Computed values

At the dielectric-dependent PBE0 level, amorphous Ti0.9B0.1O1.42N0.35 on GaN (remark: a learned potential made the glass) shows a computed insulator band gap of 3.515 eV.
At the r2SCAN+rVV10 with HSE06 band edges level, R3m GeTe(11-20) on Fdd2 Au2O3(010) shows a ΔEv (GeTe relative to Au2O3) of 1.52 eV and a ΔEc (GeTe relative to Au2O3) of -0.28 eV.